* HfF3/HfSi(210) (Si termination, lattice parameters b < c < a): detailed balance with unit sticking on optB88-vdW//rev-vdW-DF2 (remark: the same calculation in rev-vdW-DF2 missed its lab check on binding energies) lg(k_des/s⁻¹) at T = 200 °C -16.3, lg(k_des/s⁻¹) at T = 300 °C -10.4, lg(k_des/s⁻¹) at T = 400 °C -6.3